{"compound": "B2 TiRu", "space_group": "Pm-3m", "system": "Li substituting for Ti, 1 in 16", "method": "r2SCAN+rVV10", "N(E) within ~0.4 eV of EF [states/eV per atom]": 0.301}
{"compound": "Ta2W2MoRu5", "space_group": "P2/m", "system": "neutral missing Ru atom (VRu) (next to 2 Mo, 5 Ru, 2 Ta and 4 W), 30 atoms per supercell", "method": "PBEsol", "N(E) within ~0.4 eV of EF [states/eV per atom]": 0.659}
{"compound": "Hf3Si2", "space_group": "P4/mbm", "system": "Si-site Sb (SbSi), site fraction 1/12", "method": "r2SCAN+SOC", "N(E) within ~0.4 eV of EF [states/eV per atom]": 0.599}
{"compound": "Ag3Br2Cl3", "space_group": "Cm", "method": "r²SCAN", "N(E) within ~0.4 eV of EF [states/eV per atom]": 0.396, "mixing enthalpy with respect to C2/m Ag3Cl5 and C2/m Ag3Br5 [meV per atom]": 0.030}